monoclinic NbNaOBr4 (C2, #5); r²SCAN+rVV10; hole effective mass along the c axis 0.87 m₀; hole effective mass along the b axis 13 m₀; hole effective mass perpendicular to the bc plane 15 m₀
RaSr2Y6O12 (P-6); r²SCAN; hole effective mass in the ab plane 12 m₀; hole effective mass along the c axis 4.7 m₀
triclinic Tm2Te5O13 (P-1, #2); r²SCAN+rVV10; effective hole mass 9° away from the [101] direction 1.2 m₀; effective hole mass at 9 degrees from the direction perpendicular to the a–c plane 3.8 m₀; effective hole mass 23° away from the [10−1] direction 5.6 m₀
triclinic HgCuLi2Cl6 (P1, #1); r²SCAN; effective hole mass along a direction 15 degrees from the crystallographic b axis 8.1 m₀; hole effective mass at 19° from the c* axis 9.4 m₀; effective hole mass 25° away from the [1−11] direction 27 m₀